First-principles data

Crystal; Space group; Case; Theory; Remark; Result; measured
cubic CsRbSnCl6; F-43m, No. 216; -; MS2; -; me* 0.55 m_0; -
tetragonal Bi2O2Se; I4/mmm, No. 139; -; DFT-LDA; -; calculated bandgap 0.3 eV; -
monoclinic ordered MgSe0.75Te0.25(010) surface; Cm, No. 8; 6.5 Å film; DFT-LDA; doubtful: it includes the strain energy of another functional's geometry; surface energy γ 0.5 J/m^2; -
cubic MoRu(110) surface; Pm-3m, No. 221; 6.6 Å film; DFT (PBE); -; calculated bandgap 0.0 eV; bulk Mo0.5Ru0.5 (alloy): band gap 0 eV (a metal, no gap)